Computed values

SrPtO3 (strontium platinum oxide) (Cmcm, no. 63) by hybrid DFT (HSE06) → calculated energy band gap 2.8 eV
Li2VO3 (lithium vanadium oxide) (C2/m, no. 12) by r2SCAN+U → calculated energy band gap 1.5 eV
Ba2RuO6 (barium ruthenium oxide) (Fm-3m, no. 225) by DFT (r2SCAN) → calculated energy band gap 0.5 eV
TaMo2SnN (tantalum molybdenum tin nitride) (P4/nmm, no. 129) by DFT (r2SCAN) → calculated energy band gap 0.0 eV
Na2ZnSnO4 (sodium zinc tin oxide) (Pc, no. 7) by hybrid DFT (HSE06) → calculated energy band gap 3.5 eV
Rb3Ta3W13S32 (rubidium tantalum tungsten sulfide) (P-6, no. 174) by hybrid DFT (HSE06) → calculated energy band gap 2.2 eV
Cs4In5TaSe12 (cesium indium tantalum selenide) (I-42m, no. 121) by hybrid DFT (HSE06) → calculated energy band gap 2.2 eV
BiFeCl4 (P4/nnc) by hybrid DFT (HSE06) → calculated energy band gap 3.2 eV
SrCrO3 (strontium chromium oxide) (P4/mmm, no. 123) by DFT (r2SCAN) → calculated energy band gap 0.0 eV
Hf6Tl3C4 (hafnium thallium carbide) (P-6m2, no. 187) by DFT (r2SCAN) → calculated energy band gap 0.0 eV
Ti12O23 (titanium oxide) (C2/m, no. 12) by DFT (r2SCAN) → calculated energy band gap 0.0 eV
Sn2(OH)Cl2F3 (C2/m) by hybrid DFT (HSE06) → calculated energy band gap 4.4 eV
BiO2 (bismuth oxide) (C2/c, no. 15), start: r²SCAN by GW (G0W0@r2SCAN) → calculated energy band gap 2.5 eV; vs observed: optical gap 2.0 eV (monoclinic, powder, UV-Vis diffuse reflectance)
CdSe2O5 (Pbcn) by hybrid DFT (HSE06) → calculated energy band gap 4.8 eV
Ba3SrTi6HO13 (Cmmm) by DFT (r2SCAN) → calculated energy band gap 0.0 eV
Be2Si3CN4 (F222) by hybrid DFT (HSE06) → calculated energy band gap 3.8 eV
CdSiTe3 (C2221, no. 20) by r2SCAN+rVV10 → calculated energy band gap 1.4 eV
Zr2B2Cl (P63/mmc) by DFT (r2SCAN) → calculated energy band gap 0.0 eV
OsPt3Sb3As3Te2 (P21, no. 4) by r2SCAN+rVV10 → calculated energy band gap 0.2 eV
Sr16CuHf15O45F3 (R3, no. 146) by hybrid DFT (HSE06) → calculated energy band gap 3.5 eV
Tl2SbF7 (P-1, no. 2) by hybrid DFT (HSE06) → calculated energy band gap 4.5 eV
AuVO3 (gold vanadium oxide) (Pbcm, no. 57) by DFT (r2SCAN) → calculated energy band gap 0.3 eV
HfNiGe (hafnium nickel germanide) (F-43m, no. 216) by hybrid DFT (HSE06) → calculated energy band gap 0.7 eV
CoNi3Pt8 intermetallic (P-3m1, no. 164) by DFT (r2SCAN) → calculated energy band gap 0.0 eV
K2Na2GaVN4 (P21/c, no. 14) by hybrid DFT (HSE06) → calculated energy band gap 2.8 eV
RuSbAs (Pmn21, no. 31) by r2SCAN+rVV10 → calculated energy band gap 0.4 eV
Zn15Os(CO3)16 (R-3, no. 148) by hybrid DFT (HSE06) → calculated energy band gap 2.6 eV
Mg2SeS (P4/mmm, no. 123) by hybrid DFT (HSE06) → calculated energy band gap 3.1 eV
Ba2TiO4 (I4/mmm) by hybrid DFT (HSE06) → calculated energy band gap 3.3 eV
Sr2MgSb2 (strontium magnesium antimonide) (P42/mcm, no. 132) by r2SCAN+rVV10 → calculated energy band gap 0.7 eV
BaLa3Zn4 (Im-3m) by DFT (r2SCAN) → calculated energy band gap 0.0 eV
Cs5Na4Te4 (cesium sodium telluride) (I4/mmm, no. 139) by hybrid DFT (HSE06) → calculated energy band gap 0.0 eV